Computed values

Within SevenNet-0 (machine-learned potential), C2GeSc6Si (space group Fm-3m, #225) is found to have a formation energy of -0.80 eV atom⁻¹.

Al10TaW (space group P312, #149) was studied in r2SCAN+rVV10, where its formation energy equals -0.19 eV atom⁻¹.